Compound, Symmetry, System, Theory, Remark, Result
As1 Cs4 Mg1 P1, R3m, -, r²SCAN, -, bulk modulus B 12 GPa
S1 Se1 Te2 Zn4, Amm2, -, SevenNet-l3i5 (machine-learned potential), -, bulk modulus B 53 GPa
Hf3 N6 Sc2 Y1, C2/m, "neutral hafnium monovacancy (V_Hf) (site 2 of 2), 36-atom supercell", r²SCAN-L, -, "near-Fermi-level density of states (DOS, window half-width ≈ 0.4 eV) 0.195 states/eV per atom"
Ga2 Ni2 Sr1, -, "(101)-oriented film, film thickness ~12 Å, plane indexed on the ordered lattice, Si replacing the outermost Ga atoms", r²SCAN, -, "near-Fermi-level density of states (DOS, window half-width ≈ 0.2 eV) 0.505 states/eV per atom"
iron disilicide, P4/mmm, "rhodium at the silicon position (Rh_Si), 1 of 16 replaced", AM05, -, "near-Fermi-level density of states (DOS, window half-width ≈ 0.4 eV) 0.433 states/eV per atom"
Ga1 N2 Y1(11-20) surface, P3m1, slab thickness = 5.3 Å, rVV10, doubtful: it includes the strain energy of another functional's geometry, specific surface energy 1.19 J m-2
Al4 Cu1 Mo1(101) surface, P4/mmm, slab thickness = 13.5 Å, HISS, "doubtful: the cells may differ in a second way, such as a distortion that only some of them made, so their differences needn't come from the stated change", WF 4.15 eV
Cs1 Cu1 Se3 Zr1, Cmcm, "antimony at the selenium position (Sb_Se) (6-fold site), 1 of 18 replaced", HSE06, doubtful: it includes the strain energy of another functional's geometry, substitution energy E_sub 2.90 eV
In2 Pd1 Y6, P-62m, "neutral boron interstitial (B_i), 27-atom supercell", r²SCAN, -, largest displacement magnitude among host-lattice atoms 0.727 Å
Ba1 Cu2 Rh1, R3m, "neutral rhodium monovacancy (V_Rh), 32-atom supercell", r²SCAN+SOC, "doubtful: the average over energy may be far from the value at the Fermi level itself, and can even change the other way", "near-Fermi-level density of states (DOS, window half-width ≈ 0.4 eV) 0.515 states/eV per atom"
Cs1 Hg4 Rb3, P1, -, PET-MAD-S 1.6 (machine-learned potential), -, elastic-constant Debye temperature T_D 87.64 K
Fe1 Mn2 Ni6 Pd3, Amm2, "neutral nickel monovacancy (V_Ni) (next to 2 Fe, 2 Mn, 4 Ni and 4 Pd), 24-atom supercell", HSE06, -, "near-Fermi-level density of states (DOS, window half-width ≈ 0.4 eV) 0.293 states/eV per atom; spin polarization ratio near the Fermi energy -20.52 %; net μ_spin per cell 33.77 μ_B; maximum spin magnetic moment on a single atom 4.198 μ_B"
LiCaCoH6, -, "(110) film, about 9 Å thick, with F for the outermost H", r²SCAN, -, EA 3.15 eV
Mo1 Zn2 Zr3, Cmmm, -, HSE06, -, "near-Fermi-level density of states (DOS, window half-width ≈ 0.4 eV) 0.641 states/eV per atom; polycrystalline shear modulus in the Voigt-Reuss-Hill approximation 45.43 GPa; modulus of elasticity (Hill average) 120.8 GPa; maximum zone-centre vibrational frequency of the computational cell 215.4 1/cm; Poisson's ratio from the Hill-averaged bulk and shear moduli 0.330; aggregate compressional wave velocity V_P 4.900 km s⁻¹"
O2 Se1 Sr4 Te1, Amm2, -, r²SCAN, -, directionally averaged hole effective mass (harmonic mean) 0.494 mₑ
Hf1 S6 Ta1 Zr1, P312, "neutral oxygen interstitial (O_i), 27-atom supercell, referenced to the pure elements", r²SCAN+D3(BJ), -, defect formation enthalpy ΔH_f -1.59 eV
As1 Na1 Sr1(110) surface, F-43m, slab thickness = 15.1 Å, HISS+SOC, -, ionization energy 3.96 eV
B4 Co2 La2 Rh3, Fmmm, "neutral boron on the cobalt site (B_Co), 33-atom supercell, referenced to the pure elements", GGA-PBEsol, -, defect formation enthalpy ΔH_f 1.70 eV
Cu1 In2 P1 Se2(100) surface, I-4m2, slab thickness = 4.1 Å, HSE12, -, computed electronic band gap 1.71 eV
Br6 Cd1 Cs1 Y1, P312, -, PET-OMAD-S (machine-learned potential), -, min. optical phonon freq. at Γ (imag. as negative) 27.31 1/cm
Cu1 In3(010) surface, P21/m, slab thickness = 7.9 Å, GGA-PBEsol, -, WF 3.92 eV
Pd1 Ti5, P4/mmm, -, BLYP, doubtful: it includes the strain energy of another functional's geometry, formation energy from the elements -0.18 eV/atom
BaCuO2, P3121, "neutral O vacancy, 36-atom cell", HSE06, -, "near-Fermi-level density of states (DOS, window half-width ≈ 0.4 eV) 0.323 states/eV per atom"
scheelite-type potassium perrhenate, -, "neutral potassium monovacancy (V_K), 24-atom supercell", GGA-PBEsol, -, net μ_spin per cell 1 μ_B; maximum spin magnetic moment on a single atom 0.095 μ_B
Ge2 Sb1 Te4, P-1, "selenium at the tellurium position (Se_Te) (5-fold site), 1 of 20 replaced", r²SCAN, -, "near-Fermi-level density of states (DOS, window half-width ≈ 0.4 eV) 0.328 states/eV per atom"
FrLuS2, -, "(11-20) film, about 8 Å thick (on the ordered crystal's own axes), with Rb for the outermost Fr", HSE06, -, EA 1.75 eV
As1 Cu2 S1 Se2(010) surface, Cmc21, slab thickness = 7.3 Å, LDA, doubtful: it includes the strain energy of another functional's geometry, specific surface energy 0.34 J m-2
MoW5Fe2S8, P1, -, GGA-PBEsol, -, formation energy from the elements -0.48 eV/atom
Al1 In3 N7 Sc3, R3m, "neutral scandium on the indium site (Sc_In) (site 2 of 3), 42-atom supercell, referenced to the pure elements", rMS-RPBEl, doubtful: it includes the strain energy of another functional's geometry, defect formation enthalpy ΔH_f -4.66 eV
Ag5Al3, R3m, "Cd substituting for Ag (site 4 of 5), 1 in 20", GGA-PBEsol, doubtful, substitution energy E_sub 0.02 eV
Co1 Pt2(10-10) surface, P-62m, slab thickness = 18.9 Å, MACE-MPA-0 (machine-learned potential), -, specific surface energy 1.88 J m-2
ZrNb3C2N2, P4/mmm, "Ti substituting for Zr, 1 in 4", SevenNet-0 (machine-learned potential), -, substitution energy E_sub 0.16 eV